Computed values

Q: What does PBEsol ΔSCF on r2SCAN+rVV10 geometries give for a Cl atom (bonded to 3 Ru of the surface; one of 2 alike) of reacted Si2Cl6 (split into Cl4Si2 (on O and Ru) and 2 × Cl (on Ru)) on (2×2)-O/Ru(0001) (0.25 ML, hcp hollow) (coverage 0.99 × 10¹⁴ cm⁻²) (remark: its lab check passed, but had no case like this; other products may be lower)?
A: The Cl 2p3/2 BE (vs. EF, one-point calibration to experiment) is 198.69 eV.